According to r2SCAN+rVV10, C6H4AgN5 (space group #2) has a single-crystal elastic constant C24 of -12.6 GPa, a single-crystal elastic constant C25 of -0.1 GPa, a single-crystal elastic constant C26 of 0.5 GPa, a single-crystal elastic constant C34 of -22.7 GPa, a single-crystal elastic constant C35 of -5.0 GPa and a single-crystal elastic constant C36 of 4.4 GPa.

According to r²SCAN, orthorhombic Al<sub>2</sub>HgMg<sub>3</sub>Y<sub>2</sub>Gd (space group Amm2, no. 38) has an ω<sub>p</sub> of 2.02 eV, an RMS Fermi velocity of 2.81 ×10⁵ m/s, a ρ<sub>0λ</sub> product of 39.0 ×10⁻¹⁶ Ω m², a smallest principal plasma frequency of 1.27 eV, a highest plasma frequency ω<sub>p</sub> in any direction of 2.93 eV and a ρλ product along the best axis of 19.7 ×10⁻¹⁶ Ω m².